DFT results

With DFT-PBEsol, we obtain for the (010) face of orthorhombic zirconium diphosphide (ZrP2) in Pnma (7.0-Å-thick slab) a surface energy per unit area of 1.65 J/m2.

Calculations on the (100) face of tetragonal CaPd2P2 in I4/mmm (8.2-Å-thick slab) with PET-OMat-S (machine-learned potential) yield a surface energy per unit area of 0.85 J/m2.

With PET-OMat-S (machine-learned potential), we obtain for the (110) surface of NaLiGaH2 in I4mm (8.5 Å film) a surface energy per unit area of 0.22 J/m2.

With SevenNet-l3i5 (machine-learned potential), we obtain for the (11-20) surface of wurtzite GaP in P63mc (15.3 Å film) a surface energy per unit area of 0.62 J/m2. Experiment gives GaP (zinc-blende, F-43m) a surface energy of 1.9 J/m² ((110) face).

Calculations on the (11-20) face of hexagonal CsLiS in P6_3/mmc (4.3-Å-thick slab) with DFT-PBEsol yield a surface energy per unit area of 0.31 J/m2.

Calculations on the (010) face of orthorhombic Pb2TiSnO6 in Amm2 (8.0-Å-thick slab) with DFT (LDA) (remark: doubtful: it includes the strain energy of another functional's geometry) yield a surface energy per unit area of 0.81 J/m2.

With DFT-PBE, we obtain for the (001) face of cubic zirconium (Zr) in Fm-3m (9.1-Å-thick slab) a surface energy per unit area of 1.41 J/m2. In the lab, Zr (α (hcp), P63/mmc) shows a mean surface energy of 1.9 J/m².

Calculations on the (11-20) face of rhombohedral MgPb in R-3m (8.9-Å-thick slab) with DFT (LDA) yield a surface energy per unit area of 0.66 J/m2.